Ba2AlNbO6 [Fm-3m, No. 225]; QSGW; calculated E_g (direct): 5.673 eV
hexagonal Sb2Te [P-3m1], +0.8% uniaxial strain along [1-100]; r²SCAN+D3(BJ); avg. transverse strain ε_T: -0.348 %
Pb3SnS2Se2 [Cmmm, No. 65], at 2 gigapascals; LDA; lowest q = 0 optical phonon frequency ν_opt (minus sign if imaginary): -39.66 cm-1
H4NF [P-43m]; QSGW; calculated bandgap energy: 12.04 eV
NbWO5 [Amm2, No. 38], at the lattice parameters of RuWO5; HISS+SOC; density of states N(E) averaged over approximately E_F ± 0.2 eV: 0.186 states/eV per atom
PbBiO2I [I4mm, No. 107]; HSE06; photon energy at which the absorption coefficient reaches 10 μm⁻¹: 3.348 eV; R(589 nm): 19.18 %; index of refraction at 589 nm: 2.558; extinction coefficient at 589 nm: 0.000; index of refraction at 193 nm: 2.179; extinction coefficient at 193 nm: 1.882
CsCu2RhCl6 [R-3, No. 148], at 6 gigapascals; GLLB-SC; calculated bandgap energy: 2.17 eV
Sr2K2NiO2Se2 [I4/mmm]; HSE06; largest single-site spin moment (m_max): 1.751 μ_B
YLu3Sb2Se2 [Cm, No. 8]; SevenNet-0 (machine-learned potential); lowest q = 0 optical phonon frequency ν_opt (minus sign if imaginary): 45.45 cm-1
WPtNi [I4mm, No. 107]; MACE-MPA-0 (machine-learned potential); lowest q = 0 optical phonon frequency ν_opt (minus sign if imaginary): 93.74 cm-1
AuGaTe2 [I-42d, No. 122]; BLYP+D4; E_form: -0.16 eV/atom
Cd3Zn2STe4 [Imm2, No. 44]; r2SCAN; m_e*: 0.11 mₑ